- C substituting for one Al atom in the top layer of Al/Ni-terminated NiAl(110), C does not stay on-site when relaxed: BEEF-vdW on rescaled rev-vdW-DF2 geometries (remark: the same calculation in rev-vdW-DF2 missed its lab check on pure metals; reference state: metastable, as a structure with a displaced host atom lies lower) energy of the impurity at this site relative to the same kind of site 4.2 Å deep (negative means more stable here) -0.82 eV
- Cl in place of one Ni atom 0.5 Å below the Ni/Si-terminated NiSi(111) surface, axes b < a < c, Cl relaxes off the site: BEEF-vdW on rescaled rev-vdW-DF2 geometries (remark: the same calculation in rev-vdW-DF2 missed its lab check on pure metals; metastable, as the impurity lies lower away from the site; reference state: metastable, as a structure with a displaced host atom lies over 1 eV lower) energy of the impurity at this site relative to the same kind of site 4.0 Å deep (negative means more stable here) -4.51 eV
- platinum in Fm3̄m, Ag_Pt at the ISF on the (111) plane: RPBE on r²SCAN geometries (remark: not checked against measurements) segregation energy at the site closest to the fault plane (negative = bound) -0.069 eV
- elemental silicon in Fd3̄m, Te_Si at the ISF on the (111) plane, in the q = 0 charge state: PBEsol on rescaled r²SCAN geometries (VASP) (remark: not checked against measurements) segregation energy at the site closest to the fault plane (negative = bound) -0.144 eV